Computed values

With r²SCAN, we obtain for beta-molybdenum monoboride ((100)-plane biaxial strain: +1.2%) (remark: without LO-TO splitting) a highest Γ-point phonon frequency of 667 cm^-1.
Calculations on monoclinic ordered Hf0.5Ti2.5MoGa2 [C2/m] with optB88-vdW (remark: doubtful: it includes the strain energy of another functional's geometry) yield an enthalpy of mixing ΔH_mix from the Cmmm end members Ti3MoGa2 and Hf3MoGa2 of 28.91 meV atom⁻¹.
Calculations on tetragonal GaPt2Y3 [P4/mmm] with GGA-PBEsol yield an electronic density of states near the Fermi level (within about 0.2 eV) of 0.623 states/eV per atom, a polycrystalline shear modulus in the Voigt-Reuss-Hill approximation of 37.70 GPa, a modulus of elasticity (Hill average) of 100.0 GPa, a stiffness matrix element C11 of 141.6 GPa, a stiffness matrix element C12 of 76.53 GPa and a stiffness matrix element C13 of 76.18 GPa.
With WC, we obtain for rhombohedral ordered AlP0.25As0.75 [R3m] ((0001)-plane biaxial strain: +2%) a calculated Eg (direct) of 1.569 eV.
Calculations on cubic ordered BaHf0.5Zr0.5O3 [Fm-3m] ((001)-plane biaxial strain: -3%) with HSE (remark: without LO-TO splitting) yield a highest Γ-point phonon frequency of 902 cm^-1.
With GGA-PBEsol, we obtain for hexagonal SnNi [P63/mmc] (same cell size and shape as PtSn) a magnetization M of 0.0 μB per atom.
With GGA-PBEsol, we obtain for RhGeO4 [Cmmm] (+2% uniaxial strain along [010]) a lowest zone-center optical phonon frequency (negative if imaginary) of 136.2 cm^-1.
Calculations on trigonal ordered Ba0.5Ca0.5AgAs [P-3m1] ((11-20)-plane biaxial strain: -1%) with PET-MAD-S 1.6 (machine-learned potential) yield an atomic volume of 25 Å³ per atom.
With r²SCAN, we obtain for rhombohedral ordered In0.6Ga0.4As0.8Sb0.2 [R3m] a lowest zone-center optical phonon frequency (negative if imaginary) of 29.65 cm^-1, an isotropic average of the lattice thermal conductivity tensor at 300 K of 8.917 W/(m·K), an in-plane (⊥ c) lattice thermal conductivity at 300 K of 10.39 W/(m·K) and a Tr(κL)/3 at 300 K with zero isotopic mass variance of 8.965 W/(m·K).
Calculations on tetragonal Cu2BaO4 [I41/a] with GGA-PBEsol yield an atomic volume of 13 Å³ per atom.
With LDA+SOC, we obtain for trigonal TiNb2SiC4 [P3m1] (applied [1-100]–[0001] shear of +1.5%) an electronic density of states near the Fermi level (within about 0.2 eV) of 0.487 states/eV per atom.
Calculations on Ti3Pt [Pm-3n] with r²SCAN yield a ΔHf of -0.7 eV atom⁻¹.
With vdW-DF-cx, we obtain for 2H-tungsten ditelluride a calculated band gap of 0.8 eV. In experiments on WTe2 (1T', 6-layer polytype), the band gap is 0.06 eV (quantum spin Hall monolayer on bilayer graphene/6H-SiC, scanning tunneling spectroscopy).
With HSE06+D3(BJ), we obtain for rhombohedral ZrSHCl [R3m] a calculated Eg (direct) of 3.135 eV, a direction-averaged hole mass mh (harmonic mean) of 0.830 m₀, a polycrystalline shear modulus in the Voigt-Reuss-Hill approximation of 34.55 GPa, a modulus of elasticity (Hill average) of 85.70 GPa, a stiffness matrix element C11 of 196.8 GPa and a stiffness matrix element C12 of 52.30 GPa.
Calculations on hexagonal AlZnTi4N2 [P-6m2] with GGA-PBEsol yield a room-temperature resistivity of 41 μΩ-cm.
With SG4, we obtain for Rb2SeBr4 [I4/mmm] (+2% biaxial strain in the (110) plane, other dimensions held) a static dielectric constant of 8.